Simulation summary

Ag2ZnSiS4 (space group Pc, #7), point defect Ag_Zn by DFT-HSE06 (remark: further charges may be stable) -> trap level Et − Ev (−1/0) 0.56 eV, trap depth Ec − Et (−1/0) 2.40 eV